Al2Ta [Cmmm] by DFT-HSE06 (remark: without LO-TO splitting) → ω_max(Γ) 381 1/cm
Cu4RuTi [F-43m] by DFT-r2SCAN → intrinsic resistivity at 300 K 80.0 μΩ cm
Cd2Hg2Se3Te [P-4m2] by WC → volume 30.2 Å³/atom
Ag6BMg2 [Fm-3m] by DFT-PBEsol → formation energy from the elements 0.06 eV/atom
SbP [P-3m1] by HSE06+D3(BJ) → N(E) within ~0.4 eV of EF 0.136 states/eV per atom
Cu2Ge4MoTi [P4mm] by DFT-r2SCAN → crystal density 7.979 g/cm^3, average nearest-neighbor distance 2.540 Å, lattice parameter a 3.640 Å, c 8.820 Å, mean bond length between the Mo site and its 12 nearest neighbours 2.823 Å
CaB2S4 [Cccm] by PET-OMat-S (machine-learned potential) → volume 18.3 Å³/atom
CMnN2 [R-3m] by DFT-r2SCAN → largest local magnetic moment (spin contribution) 4.346 μ_B
PbSSe3Zn3 [Cm] by DFT-HSE06 → lowest zone-centre optic mode frequency (negative when imaginary) 32.73 1/cm
AlPd2Pt [P4/mmm] by PET-MAD-S 1.6 (machine-learned potential) → lowest zone-centre optic mode frequency (negative when imaginary) 115.5 1/cm
CuIn3P2Te2 [P-4m2] by HISS → volume 27.5 Å³/atom
LaMn2Os2P4Y [C222] by MACE-MPA-0 (machine-learned potential) → lowest zone-centre optic mode frequency (negative when imaginary) 56.21 1/cm